HISS predicts that the (001) surface of Ca2Ni (Cmcm) (9.9 Å film) has a calculated band gap of 0.00 eV. GGA-PBEsol predicts that CaAl2Se4 (I422, no. 97) has a calculated band gap of 2.60 eV.